Simulation summary

| Compound | Symmetry | Case | Functional | Remark | Result |
|---|---|---|---|---|---|
| Sn$_{3}$Ge$_{4}$Si$_{5}$ | P1, #1 | neutral missing germanium atom (VGe) (site 1 of 4), 24-site supercell, all Δμ = 0 relative to the elemental phases | DFT (PBEsol) | - | formation energy 1.22 eV |
| ZnIn$_{2}$ | Fm$\bar{3}$m, #225 | thallium-for-indium substitution (TlIn), substituted fraction x = 1/16 | DFT (PBEsol) | - | substitution energy 0.23 eV |
| ordered Cd$_{0.8}$Zn$_{0.2}$S$_{0.2}$Te$_{0.8}$ | Imm2, #44 | (100) surface plane, 6.7-Å-thick slab | PET-MAD-S 1.6 (machine-learned potential) | doubtful: the cells may differ in a second way, such as a distortion that only some of them made, so their differences needn't come from the stated change | surface energy 0.34 J/m² |
| In2Ge2O7 | Fd-3m | Re substituting for Ge, 1 in 8 | DFT (PBEsol) | doubtful: the moment doesn't fit the electron count, so bands are partly filled on this k-mesh | net spin moment of the cell 2.889 μB; largest spin moment on one atom 1.407 μB |
| MgMoN2 | P63/mmc | (11-20) surface, 4.3 Å film | DFT (r2SCAN) | - | surface energy 3.17 J/m² |
| Y$_{4}$RuNi$_{3}$ | P4/mmm, #123 | neutral ruthenium-on-nickel antisite (RuNi) (site 1 of 2), 32-site supercell, all Δμ = 0 relative to the elemental phases | hybrid DFT (HSE06) | doubtful: it includes the strain energy of another functional's geometry | formation energy -0.29 eV |
| MnAuZn$_{2}$ | I$\bar{4}$m2, #119 | (100) surface plane, 6.0-Å-thick slab | DFT (r2SCAN) | - | calculated band gap 0.00 eV |
| ordered Cd$_{0.6}$Hg$_{0.4}$Se$_{0.4}$Te$_{0.6}$ | Cm, #8 | neutral missing selenium atom (VSe) (next to 1 Cd and 3 Hg), 30-site supercell, all Δμ = 0 relative to the elemental phases | MS-B86bl | doubtful: it includes the strain energy of another functional's geometry | formation energy 1.11 eV |
| SnPt$_{3}$Se$_{8}$ | C2/m, #12 | neutral missing selenium atom (VSe) (site 3 of 4), 24-site supercell, all Δμ = 0 relative to the elemental phases | vdW-DF-cx | doubtful: it includes the strain energy of another functional's geometry | formation energy 2.28 eV |
| Zn$_{3}$As$_{2}$O$_{8}$ | P$\bar{1}$, #2 | - | vdW-DF-cx | doubtful: it includes the strain energy of another functional's geometry | formation energy -1.46 eV per atom |
| ordered In$_{0.5}$Ga$_{0.5}$AlO$_{3}$ | C2/c, #15 | (001) surface plane, 7.8-Å-thick slab | TM | - | electron affinity 5.16 eV |
| Cr$_{2}$B | - | (010) slab, ≈7-Å-thick layer | DFT (PBEsol) | - | work function 4.06 eV |
| UAs$_{2}$ | Pnma, #62 | (010) surface plane, 7.6-Å-thick slab | DFT (r2SCAN) | doubtful: it includes the strain energy of another functional's geometry | surface energy 1.00 J/m² |
| HfPdNiAl | P6$_{3}$mc, #186 | gold-for-nickel substitution (AuNi), substituted fraction x = 1/8 | DFT (PBEsol) | - | substitution energy 0.02 eV |
| MnFe$_{6}$Al$_{5}$ | - | (010) slab, approximately 12 Å thick, {110} in cubic notation | mBEEF | doubtful | magnetic moment 0.74 μB per atom |
| LaCoIrGe2 | I-4m2 | neutral Co-on-Ge antisite, 25-atom cell | N12 | - | density of states within about 0.4 eV of the Fermi level 0.743 states/eV per atom; spin polarisation near the Fermi level -8.42 %; net spin moment of the cell 0.908 μB; largest spin moment on one atom 0.838 μB |